Calculated properties

Within r2SCAN+U+rVV10, Rb2WBr6 in P4/mnc, no. 128 is found to have an E_f of -1.3 eV per atom. When Rb2WBr6 (Fm-3m) is measured, the formation enthalpy is -1106 kJ/mol (single crystal, 298 K).

Within r²SCAN, Mn2CoGe2 in P-6m2, no. 187 is found to have a density ρ of 7.14 g/cm^3, a cohesive energy of 3.95 eV per atom and a D(EF) of 0.412 per eV per atom.

Co2Pt2Zn in I4/mmm, no. 139 (double counting: fixed, kelvin: 600) was studied in PBEsol+DMFT at 600 K with a fixed double counting, paramagnetic, where its gap in the paramagnetic DMFT spectral function equals 0.0 eV, its m*/m_band (DMFT) equals 4.0, its Sommerfeld coefficient γ per formula unit from DMFT equals 95.6 mJ/(mol K²), its max. long-lived local moment mz (DMFT, PM phase) equals 1.4 μ_B and its largest instantaneous local magnetic moment along one axis from DMFT equals 1.83 μ_B.

Within r2SCAN+rVV10, K4CrAgAs2 in Pmma is found to have a magnetization M of 0.0 μB/atom.

TlRuO3 in R-3, no. 148 was studied in HSE06, where its calculated bandgap equals 2.0 eV.

Zr3Ir3Bi2Sb in Imm2, no. 44 was studied in r2SCAN+D4, where its density ρ equals 11.80 g/cm^3 and its formation energy ΔEcp relative to the most competing phases equals -1 meV per atom.

Within r²SCAN, Sc2NbVC4 in Pmmn, no. 59 is found to have a calculated bandgap of 0.0 eV.

Within r²SCAN, PbZr5Te3Se in P3m1, no. 156 is found to have an E_f of -0.9 eV per atom.